Calculated properties

Hf5ZrO6 [P-6, no. 174], +1.5% shear strain between [1-100] and [0001] by DFT-r2SCAN -> mean distance to the nearest neighbour 2.156 Å, shortest distance from Zr to its first shell of neighbours 2.248 Å, longest distance from Zr to its first shell of neighbours 2.280 Å
zinc-blende cadmium(II) telluride [F-43m, no. 216], +2.25% shear strain between [110] and [001] by DFT-r2SCAN -> mean distance to the nearest neighbour 2.834 Å, shortest distance from Te to its first shell of neighbours 2.834 Å, longest distance from Te to its first shell of neighbours 2.846 Å